DFT results

At the r2SCAN level, AlB$_4$Ti (P6/mmm) shows a ΔE$_f$ of -0.52 eV atom⁻¹.
At the r2SCAN level, ThCr2Si2-type As$_2$LaNi$_2$ shows a total magnetic moment per atom of 0.00 Bohr magnetons per atom.
According to r²SCAN+rVV10, KHTe (R3m) has a ΔE$_f$ of -0.63 eV atom⁻¹.
According to r²SCAN+rVV10, ordered YOBr$_{0.5}$Cl$_{0.5}$ (P4mm) (face: (0 0 1)) has a weighted surface energy γ̄ (Wulff shape) of 0.44 J m-2, a Wulff area ratio A$_{hkl}$/A$_{total}$ for the dominant form of 71 %, a Wulff shape flatness of 5.46, a particle elongation (Gibbs–Wulff construction) of 1, an equilibrium morphology sphericity of 0.60 and an E$_f$ of a 5 nm nanoparticle of -3.278 eV atom⁻¹.
At the r²SCAN+rVV10 level, HfBr2F2 (P4/mmm) shows a mean atomic volume of 29.8 Å^3/atom.
At the VASP (PBE, half hole) level, the Br–Si–NH–Si(O)–OCH$_3$ dimer under −1.9% strain shows a Si 2p core-level shift of the left atom of 1.38 eV and a right-atom Si 2p BE shift of 1.80 eV.
At the r2SCAN level, Tm5Pd2Pb (I4/mcm) shows a crystal density of 10.63 g cm⁻³, an energy above the convex hull of competing phases of 17 meV/atom and a DOS at the Fermi level of 0.78 per eV per atom.
At the r2SCAN level, GaK$_2$Pd$_3$ (P6$_3$/mmc) shows a crystal density of 6.37 g cm⁻³, a cohesive energy of the solid of 3.03 eV atom⁻¹ and a DOS at the Fermi level of 0.24 per eV per atom.
According to r2SCAN, K$_2$O$_{15}$Tl$_{10}$U$_3$ (Cm) has a total magnetic moment per atom of 0.00 Bohr magnetons per atom.
According to r2SCAN, Ti5Ge3 (P63/mcm) has a total magnetic moment per atom of 0.00 Bohr magnetons per atom.
At the VASP (PBE) level, Sn in the Ge(001) surface at a strain of −2% and Cl chemical potential Δμ = −0.2 eV shows a potential at the clearing threshold of -0.689 eV, a surface stress (mean) of -0.0194 N/m, a distance to the nearest boundary in the phase diagram of 0.42 eV and an energy change on segregation of -0.261 eV.
At the VASP (HSE06 on PBE+U geometries) level, Ca in 4 nm of Ga22In14N36 shows a trap level above the valence band edge of 0.4943 eV, a log10 SRH carrier lifetime of -4.04 s and a η$_{int}$ at 1000 A/cm² of 40.0 %.
According to evGW0 from r²SCAN, BaH$_2$O$_2$ (P$\bar{3}$m1) has a minimum direct band gap (evGW0) of 7.06 eV.
At the DFT code (PBEsol) level, MgO: MgO with 1 C, 2 O, 1 Ti and 1 H added, and 1 Mg removed, in charge state +1, structure 5c9b77 shows an E − E$_{start}$ of -8.08 eV.
According to r2SCAN, BiHf$_2$Th (Cmcm) has a ΔE$_f$ of -0.36 eV atom⁻¹.
According to r2SCAN, the (0001) surface of CsPd2Ag (R-3m) has a specific surface energy of 0.39 J m-2.
At the HSE06 level, BaO$_5$Os (P4) shows a theoretical direct gap E$_g$^dir of 2.46 eV.
At the r2SCAN level, Ir$_2$ReRh$_2$ (P3m1) shows a ΔE$_f$ of -0.09 eV atom⁻¹.
At the r2SCAN level, AlLiO$_2$ (C2/c) shows a crystal density of 3.51 g cm⁻³, an energy above the convex hull of competing phases of 15 meV/atom and a cohesive energy of the solid of 5.67 eV atom⁻¹. Experiment gives AlLiO2 (phase not stated) a density of 2.55 g/cm³.
According to r2SCAN, LiPbBr3 (Cmcm) has a ΔE$_f$ of -1.33 eV atom⁻¹.
At the r²SCAN+rVV10, against HSE06's band edges level, hydrogen at an interstitial site in AsCa$_2$I (R$\bar{3}$m) shows an E$_C$ − E$_D$ of 0.95 eV, an acceptor transition level relative to the valence band maximum of 1.24 eV and an ionisation energy of the defect's deepest level with respect to the closer band edge of 0.95 eV.
According to PBEsol, Sn solute in Cu at T = 345 °C has a vacancy–solute binding energy of 0.367 eV and a migration barrier for solute–vacancy exchange of 0.414 eV.
According to r2SCAN, K$_2$STe$_2$ (Cc) has a theoretical band-gap energy of 0.88 eV.
According to our DFT code (r²SCAN), a sample of MoS$_2$ with 10^19.2 P and 10^16.6 O dopant atoms per cubic centimeter that was grown at 1100 °C (anion share 0.55, hydrogen pressure 10^−4 bar) before annealing at 600 °C (remark: hydrogen from H2 or its compound with the anion, whichever gives it the lower chemical potential) has a common logarithm of the number of holes per cubic centimeter of 18.57, an acceptor ionisation energy of 0.109 eV and a supersaturation expressed as a chemical potential difference of -0.0790 eV.
At the HSE (33% exact exchange) defect and phase energies in mass action level, Li-doped ZnTe (10^20 cm⁻³) grown at 1000 °C with an anion share of 0.98 shows a log₁₀ of the solute saturation concentration in cm⁻³ of 20.47 and a supersaturation expressed as a chemical potential difference of -0.0872 eV.
According to our DFT code (PBEsol), Si: the Si(001) surface with 1 C, 2 O and 3 H added, structure ef4863 has an E − E$_{start}$ of -0.68 eV.
At the r2SCAN level, AlBO$_3$ (P2$_1$/c) shows a crystal density of 3.69 g cm⁻³, an energy above the convex hull of competing phases of 41 meV/atom and a cohesive energy of the solid of 6.58 eV atom⁻¹.
According to diode avalanche simulation with ionisation coefficients from HSE06-matched PBE bands and PBE phonons, a 0.7 µm, 1×10¹⁵ cm⁻³ doped AlAs layer has a voltage at breakdown of 34.6 V.
At the r²SCAN+rVV10 level, ordered GeTe$_{0.5}$S$_{1.5}$ (C2) shows a total magnetic moment per atom of 0.00 Bohr magnetons per atom.
At the r2SCAN level, melilite-type Ba$_2$Ge$_2$O$_7$Zn shows a total magnetic moment per atom of 0.00 Bohr magnetons per atom.
According to HSE (33% exact exchange) defect energies in mass action, GaAs, doped with 10^20.56 cm⁻³ Zn, grown at 1000 °C with anion share 0.6 has a common logarithm of the number of holes per cubic centimeter of 20.43, a base-10 logarithm of the compensating charge per cubic centimeter of 19.56, a log₁₀ of the solute saturation concentration in cm⁻³ of 20.30 and a supersaturation expressed as a chemical potential difference of 0.110 eV.
At the r2SCAN level, Pt7AuO16 (C2/m) (remark: the magnetic order is undecided) shows a total magnetic moment per atom of 0.04 Bohr magnetons per atom.